{"formula": "beta-gallium(III) oxide", "sg": "C2/m", "case": "S–Be defect pair (S_{O}–Be_{Ga}), charge 0, spin 1/2, on the Ga site with 4 O at a mean 1.84 Å and the O site with 3 Ga at a mean 1.91 Å, about Cs symmetry, nucleus: Ga with 4 O at 1.83 to 1.87 Å, 3.25 Å from the atom with the most spin, mean of 2 alike", "xc": "r2SCAN on HSE06 geometries", "remark": "this charge is never the stable one", "CQ(⁶⁹Ga) [MHz]": 15.6, "N↑ − N↓ in the atom's Voronoi cell [electrons]": 0.000}
{"formula": "wurtzite GaN", "sg": "P63mc", "case": "Rh on Ga's site, charge -1, spin 3/2, about C3v symmetry, nucleus: Ga with 4 N at 1.90 to 1.97 Å, 3.19 Å from the atom with the most spin, mean of 3 alike", "xc": "PBEsol on HSE06 geometries", "CQ(⁶⁹Ga) [MHz]": -12.5, "N↑ − N↓ in the atom's Voronoi cell [electrons]": 0.009}